1. Ir2 O7 Sr3 (space group No. 139), 193Ir Mössbauer spectrum: r2SCAN meta-GGA isomer shift against Ir metal (Ir) -1.30 mm/s
2. NiIr4CuGa2 (space group P4/mmm), 193Ir Mössbauer spectrum: r2SCAN meta-GGA isomer shift against Ir metal (Ir) -0.98 mm/s
3. FeRhIr2 (space group P4/mmm), 193Ir Mössbauer spectrum: r2SCAN meta-GGA isomer shift against Ir metal (Ir) 0.56 mm/s
4. Ca2 Ge4 Ir1 Zn3 (space group No. 115), 193Ir Mössbauer spectrum: r2SCAN meta-GGA isomer shift against Ir metal (Ir) -0.41 mm/s
5. Ir1 Np3 O12 Rb2 (space group No. 1), 193Ir Mössbauer spectrum: r2SCAN meta-GGA isomer shift against Ir metal (Ir) -0.71 mm/s
6. Ir1 Ni2 Pt2 (space group No. 166), 193Ir Mössbauer spectrum: r2SCAN meta-GGA isomer shift against Ir metal (Ir) 0.53 mm/s
7. Ir1 Rh5 Ti2 (space group No. 38), 193Ir Mössbauer spectrum: r2SCAN meta-GGA isomer shift against Ir metal (Ir) 1.13 mm/s
8. Ba4 Ir1 Se1 (space group No. 12), 193Ir Mössbauer spectrum: r2SCAN+rVV10 isomer shift against Ir metal (Ir) 3.05 mm/s
9. In1 Ir1 Mg1 Pd1 (space group No. 216), 193Ir Mössbauer spectrum: r2SCAN meta-GGA isomer shift against Ir metal (Ir) -0.71 mm/s, quadrupole splitting (Ir) 0.00 mm/s
10. Be5 Ir1 (space group No. 216), 193Ir Mössbauer spectrum: r2SCAN meta-GGA isomer shift against Ir metal (Ir) 0.27 mm/s, quadrupole splitting (Ir) 0.00 mm/s
11. Ir1 La2 Mg1 O6 (space group No. 148), 193Ir Mössbauer spectrum: r2SCAN meta-GGA isomer shift against Ir metal (Ir) -0.93 mm/s
12. Rh2IrGa3 (space group P4/mmm), 193Ir Mössbauer spectrum: r2SCAN meta-GGA isomer shift against Ir metal (Ir) -1.27 mm/s